Calculations on a Sb atom (in C6H18BiClSbSi2; bonded to 2 Si and Bi) of the adsorbed product of the step O-BiCl2* + Sb(SiMe3)3 → O-BiCl(Sb(SiMe3)2)* + SiMe3Cl (earlier: BiCl3 binds at O-H and loses Cl as HCl) on α-cristobalite SiO2(101) with 4.9 Q³ silanols/nm² (coverage 0.61 per nm²) with HSE06 ΔSCF on r²SCAN+rVV10 geometries (remark: not checked against measurements; the product may have lower forms; less sure, as electrons probably drifted into a level that the hole pulls down) yield a core-level Sb 3d5/2 binding-energy shift (relative to Sb bonded to 3 Si in gaseous Sb(SiMe3)3) of 0.22 eV.

Calculations on the third transition state in the aqueous cleavage of the Si-N bond of Si(OSiH3)2(NH2)-NHSiH3 (a cluster model of silicon oxynitride) by two HF (3 further explicit waters, etchant at 1 mol/L, its parts already together, associative path; at this point: Si-F forms) with ωB97M-V/SMD//B3LYP-D4 yield a Si(central)–N(leaving) Wiberg index of 0.48, an IAO atomic charge at the Si centre of 1.88 e, a net atomic charge of the leaving N from IAO population analysis of -0.94 e and a Si-F Wiberg bond order (forming bond) of 0.08.

With r²SCAN ΔSCF on r²SCAN+rVV10 geometries, we obtain for a C atom (in CH3Al; bonded to 3 H and Al) of the adsorbed product of the step AlMe2* → AlMe* + Me* (earlier: AlMe3 monomer dissociates at its bond to Me) on bare (111)-oriented copper surface (coverage 1.14 per nm²) (remark: its lab check passed, but had no case like this; the product may have lower forms; the hole is probably overscreened in this small cell) a C 1s binding energy (referenced to the Fermi level, calibrated to one measured line) of 283.84 eV.

With transition-state theory on HSE06-D3(BJ)//r²SCAN+rVV10, we obtain for the etch step (*Si)2(*SiCl)SiCl + H2O(g) → (*Si)2SiCl(OH) + *SiHCl (H2O breaking the Si-Si dimer bond) on chlorine-passivated Si(100)-2×1 surface with one chlorine atom on each dimer atom (1.18 nm² cell) (remark: r2SCAN+rVV10 missed its lab check on barriers) a log base 10 of the per-second reaction rate constant of the adsorbed species at 25 °C of -12.3, a log base 10 of the per-second reaction rate constant of the adsorbed species at 250 °C of -1.7 and a log base 10 of the per-second reaction rate constant of the adsorbed species at 600 °C of 3.8.